Calculated properties

Compound; Space group; System; Functional; Remark; Result
cyclic CH₂CH₂CH₂CH₂CH₂CH₂ adsorbed on the Si-terminated (10-11) surface of hexagonal MoSi₂; -; -; rev-vdW-DF2; -; "zero-point energy change on adsorption 0 eV; net Bader charge on the adsorbate -0.05 e; work function change on adsorption (one adsorbate per 1.07 nm²) -0.15 eV; highest harmonic wavenumber of the adsorbate 2958 cm-1"
β-Si₃N₄; -; Mg_{Si}-C_{Si} associate, charge 0, atom: Mg with 4 N at 1.93 to 2.07 Å, part of the defect; HSE06 ΔSCF on r²SCAN geometries; "such values missed their lab check, which had only other elements; the frozen core may make Mg's shifts 10 to 20% too large"; core-level Mg 2p binding-energy shift (relative to Mg on Si's site at charge -2) 1.97 eV
amorphous SiO₂ with 4.1 OH/nm²; -; "HfCl4 adsorbed on a full inhibitor layer of 1,2,4-triazole (bound by triazole + OH* → C2H2N3* + H2O; 3.4 per nm²), less one molecule per cell,, 1.45 nm² periodic slab, gas held at 10 Pa"; transition-state theory on optB88-vdW//r²SCAN+rVV10; "not checked against measurements; one patch of a glass that a learned potential made; the slab has a lower form; with estimated vibrations"; log10 of the equilibrium fractional coverage by the intact molecule, ignoring reactions (250 °C) 0.0
Ga,Nb co-doped antipolar orthorhombic Pbca Hf₀.₅Zr₀.₅O₂ with 12.5% Ga and 12.5% Nb on the cation sites; -; relaxed lattice parameters and positions (zero stress), one Hf₁₂Zr₁₂Ga₄Nb₄O₆₄ SQS, no configurational averaging; r²SCAN+rVV10; not checked against measurements; "shortest edge of the pseudocubic cell 4.959 Å; middle edge of the pseudocubic cell 5.028 Å; longest edge of the pseudocubic cell 5.187 Å"
fluorite NiSi2(110) with a flat, clean surface; -; 1×1 lateral periodicity; PBEsol + Boltzmann transport; the same calculation in r2SCAN missed its lab check on pure metals; "diffuseness 1 - p of electron scattering (share of drift momentum lost, 0 if specular) 0.270; added resistivity times thickness per surface of a thick film (averaged over current directions) 6.46 μΩ cm nm; added resistivity times thickness per surface of a thick film (current along [1-10]) 9.85 μΩ cm nm; added resistivity times thickness per surface of a thick film (current along [001]) 3.04 μΩ cm nm; diffuseness 1 - p of electron scattering (share of drift momentum lost, 0 if specular) (before relaxation) 0.171; added resistivity times thickness per surface of a thick film (if it were fully diffuse) 23.89 μΩ cm nm"
reaction 2 Ni(Me-amd)2(g) + 1/2 Si2H6(g) → Ni2Si(s) + 4 CH3CHNCH3(g) + 4 HCN(g) + 7/2 H2(g); -; Me-amd: N,N'-dimethylacetamidinate; RPBE//rev-vdW-DF2; this method missed its lab check, putting depositions too far uphill; "electronic reaction energy 2.23 eV; reaction free energy with each gas at 1 bar (200 °C) -4.94 eV; reaction free energy with each gas at 1 bar (300 °C) -6.22 eV; reaction free energy with each gas at 1 bar (400 °C) -7.49 eV"
the gas-phase dissociative ionization e⁻ + CoMe(CO)4 → Co(CO)4 + CH3⁺ + 2 e⁻; -; -; B2GP-PLYP-D3(BJ)//ωB97X-D3(BJ); "not checked against measurements; the double hybrid and the other functionals disagree; spin-contaminated"; thermochemical threshold energy at 0 K 12.67 eV
am-InGaZnO₄; -; "O atom (bonded to 2 In, 1 Ga and 1 Zn; 2.55 Å from the defect) at interstitial H (charge -1; as H on metal; nearest metals Zn at 1.7 Å, In at 1.8 Å, Zn at 2.8 Å, In at 2.8 Å and Ga at 2.9 Å)"; LAK on r²SCAN geometries; "such values missed their lab check; a learned potential made the glass; usually not the lowest form at this charge"; quadrupole coupling C_Q of ¹⁷O -2.46 MHz
diamond (C); -; Ba_{C} center, μ_i = μ_i(pure element) for every species; rev-vdW-DF2 with HSE06 band edges; "not converged with the cell's size; not checked against measurements"; "formation energy with Fermi level in mid gap 23.36 eV; most stable charge with Fermi level in mid gap 0.00 e"
ordered Hf₀.₅Zr₀.₅O₂; Pc, monoclinic; V_{O}-Si_{Hf} associate, polar orthorhombic phase, Hf and Zr in alternate (001) planes, charge +2, on the O site with 2 Hf at 2.04 to 2.14 Å and 1 Zr at 2.17 Å, atom: Hf with 6 O at 2.05 to 2.17 Å, 2.3 Å from the defect; r²SCAN; -; "Bader charge of Hf (ground state) 2.61 e; change in the Bader charge of Hf (from the perfect crystal) -0.05 e"
bond-breaking step that turns adsorbed AlH₂Cl into adsorbed AlH₂ plus chlorine adatom on Al/Rh-terminated RhAl(110); -; -; harmonic transition-state theory on optB88-vdW//rev-vdW-DF2; the same calculation in rev-vdW-DF2 missed its lab check on barriers; "log10 of the forward rate constant in s⁻¹ (200 °C) 5.9; log10 of the forward rate constant in s⁻¹ (300 °C) 7.0; log10 of the forward rate constant in s⁻¹ (400 °C) 7.8; log10 of the backward rate constant in s⁻¹ (300 °C, per site at unit coverages) 12.3; log10 of the reaction probability per collision from the gas (300 °C) 0.0"
amorphous WO₃ with an OH density of 4.1 nm⁻², as a model of native W oxide; -; reaction O-H* + RuCpEt(CO)2 → O-Ru(C5H5)(CO)2* + C2H6 (RuCpEt(CO)2 = dicarbonyl(cyclopentadienyl)(ethyl)ruthenium), 1.46 nm² surface unit cell; HSE06-D3(BJ)//r²SCAN+rVV10; "not checked against measurements; one patch of a glass that a learned potential made"; "reaction energy (from the separated reactants to the adsorbed products) -2.06 eV; reaction energy (from the separated reactants to the separated products) -1.70 eV; desorption energy of the gaseous product 0.35 eV"
single Ru adatom on Mo(110) with 0.25 ML Cu substituted into the top layer; -; -; r²SCAN+rVV10; "this method missed its lab check on metal adatoms; the added element's arrangement is assumed"; adsorption energy from the free atom (negative if bound) -6.021 eV
the aqueous cleavage of the Si-O bond of Si(OSiH3)(OH)F-OSiH3 (a cluster model of SiO2) by HF; -; 3 further explicit waters, etchant at 1 mol/L, associative path; ωB97M-V/SMD//B3LYP-D4; this method missed its lab check; Gibbs energy of the product complex relative to the separated reactants (25 °C) 22.4 kJ/mol
amorphous In-Ga-Zn oxide (In:Ga:Zn = 2:1:1); -; "O atom (bonded to 2 In and 2 Zn; 3.74 Å from the defect) at an O vacancy (charge 0; the missing O was bonded to 3 In; nearest metals In at 1.7 Å, In at 1.9 Å, In at 2.3 Å, In at 3.1 Å and Ga at 3.3 Å)"; r²SCAN; "not checked against measurements; a learned potential made the glass; with the core hole its sign may differ"; "initial-state O 1s binding-energy shift (relative to its element's mean in the defect-free film) 0.38 eV; initial-state O 1s binding-energy shift (relative to the same atom without the defect) -0.16 eV"
gas-phase ligand exchange Mo((CH3)3CN)2(N(CH3)2)2 + Si2H6 → MoH((CH3)3CN)2(N(CH3)2) + CH3N(CH3)SiH2SiH3; -; -; ωB97M-V//ωB97X-D3(BJ); not checked against measurements; "reaction enthalpy at 298 K 7.0 kJ/mol; Gibbs energy of reaction at 100 °C and 1 bar -1.7 kJ/mol; Gibbs energy of reaction at 200 °C and 1 bar -4.4 kJ/mol; Gibbs energy of reaction at 300 °C and 1 bar -7.2 kJ/mol; Gibbs energy of reaction at 400 °C and 1 bar -10.1 kJ/mol"
near-interface Si dangling bond with two C and one N back-bonds at nitrided SiO₂ on 4H-SiC(11-20); -; 0.6 Å into the 4H-SiC from interface 1, total charge 0, reaction: Si• + H2O → Si-OH + H; LC-ωPBE; "one path at one site in one model; an end point may not be fully relaxed; not checked against measurements"; reaction energy (final less initial state) -0.03 eV
amorphous In-Ga-Zn-O (In:Ga:Zn = 2:2:1); -; "O atom (bonded to 4 In; 3.73 Å from the defect) at interstitial H (charge +1; as a hydroxyl; nearest metals Ga at 2.5 Å, Ga at 2.5 Å, In at 2.6 Å, Ga at 2.7 Å and In at 3.1 Å)"; r²SCAN; "such values missed their lab check; a learned potential made the glass"; "quadrupole coupling C_Q of ¹⁷O -2.92 MHz; field-gradient asymmetry η 0.56"
dissociation of PCl₃ into PCl₂ and Cl in the gas phase; -; -; PBE0-D3(BJ)//ωB97X-D3(BJ); not checked against measurements; bond dissociation energy at 0 K 3.24 eV
Cl atom elimination from SnCl₂(OH) upon gas-phase electron capture to leave the SnCl(OH)⁻ anion; -; -; ωB97M-V//ωB97X-D3(BJ); not checked against measurements; thermochemical threshold energy at 0 K 0.71 eV
the gas-phase dissociative ionization e⁻ + NiHF → NiF + H⁺ + 2 e⁻; -; -; r²SCAN-D4//ωB97X-D3(BJ); "not checked against measurements; an electronic state is unsure"; thermochemical threshold energy at 0 K 16.57 eV
Si₂Cl₆ adsorbed on the clean Si-Co-Si-terminated CoSi₂(111) surface; -; undissociated, 0.91 molecules/nm²; vdW-DF2; "not checked against measurements; at best metastable, as a reacted form is lower in r2SCAN+rVV10"; adsorption energy (negative if bound) -0.46 eV
HfF₄(s); C2/c; etch reaction HfF4(s) + 4 CH3OH(g) → Hf(OCH3)4(g) + 4 HF(g); r²SCAN+rVV10; -; overall reaction energy per atom removed 4.61 eV
bare W(110); -; "bis(cyclopentadienyl)dimethylhafnium adsorbed on a full inhibitor layer of butylphosphonic acid (bound by BuPO3H2 → PC4H10O3* + ½ H2; 5.4 per nm²), 1.48 nm² cell"; r²SCAN+rVV10; -; "shortest distance from the molecule's H to an inhibitor's H 2.22 Å; height of the precursor's Hf above the undisturbed layer's top heavy atom 3.1 Å; net Bader charge of the adsorbed molecule 0.00 e"